First-principles data

PdK₃H₅ [P4/mbm] was studied in r²SCAN, where its highest polar longitudinal optical phonon frequency equals 1630 1/cm.
Al₁₂CoFe [Amm2] was studied in r²SCAN, where its ΔSC equals 0.032 meV, its London penetration length equals 66 nm, its superconducting coherence length equals 2200 nm, its electronic heat capacity coefficient renormalised by electron-phonon coupling equals 15 mJ/(K² mol of formula units), its total DOS at the Fermi level (both spins) equals 0.33 per eV per atom and its ħΩ_p equals 3.5 eV.